DFT results

## CaAuSb (F-43m, cubic)
hybrid DFT (HSE06) results
magnetic moment: 0.00 μB/atom

## Ta5NiGe2 (I4/mcm, tetragonal)
DFT (r2SCAN) results
calculated band gap: 0.00 eV

## rubidium manganese bromide (P63/mmc, hexagonal)
DFT (r2SCAN) results
current spin polarization P (maximized over direction): 0.0 %
largest altermagnetic band splitting: 0.00 eV
mean altermagnetic spin-splitting energy ⟨ΔE⟩: 0.000 eV
E(lowest non-altermagnetic order) − E(lowest altermagnetic order): -0.6 meV per magnetic atom

## Hf2Co7 (Fmmm), double counting: fixed, kelvin: 600
PBEsol+DMFT at 600 K with a fixed double counting results
relative DMFT spectral weight of the magnetic ions at the poorer gap edge (taken as 0 for no gap or a gap set by a wide band): 0.0 %

## KCoO2 (Pna21, orthorhombic)
r2SCAN+U results
volumetric mass density: 3.54 g cm⁻³
experiment: KCoO2 (tetragonal, P4/nmm): density = 3.65 g/cm³ (powder, directly measured, not X-ray density)

## PaTiAsH (P4/nmm)
DFT (r2SCAN) results
remark: the magnetic order is undecided
magnetic moment: 0.42 μB/atom

## K3Fe2O4 (Fddd, orthorhombic)
DFT (r2SCAN) results
maximum local magnetic moment: 3.35 μ_B
Js: 0.00 T
magnetic energy difference ΔE = E_other − EFM (lowest-energy other order): -156 meV per magnetic atom

## NaAlVO4 (Cmc21, orthorhombic)
r2SCAN+U results
volumetric mass density: 4.14 g cm⁻³

## YNi2Ge2 (I4/mmm, tetragonal)
r2SCAN+rVV10 results
average volume per atom: 15.7 Å3/atom

## Sr2InSn2N5 (Cm, monoclinic)
the learned potential PET-MAD, at its own relaxed structure and not DFT's results
volume V after geometry optimisation with a machine-learned force field: 14.95 Å3/atom
MLFF-predicted E_form after MLFF relaxation: -0.310 eV atom⁻¹
formation energy with respect to competing phases, with relaxations and energies from the same ML interatomic potential: 80 meV atom⁻¹

## Fe3IrP2 (Pmc21)
DFT (r2SCAN) results
formation enthalpy: -0.30 eV atom⁻¹

## LiCd2AlS4 (Pm, monoclinic)
HSEsol results
calculated min. direct gap: 2.43 eV
volumetric mass density: 3.68 g cm⁻³
formation energy with respect to competing phases: 52 meV atom⁻¹

## LuAg2Al (Fm-3m)
DFT (r2SCAN) results
bulk modulus B: 100 GPa

## LuSCl (P63mc, hexagonal)
r2SCAN+rVV10 results
average volume per atom: 25.6 Å3/atom

## K3HS2O8 (C2/c)
DFT (r2SCAN) results
magnetic moment: 0.00 μB/atom

## tetragonal palladium oxide, spin polarisation off
DFT (r2SCAN) results
bulk modulus B: 180 GPa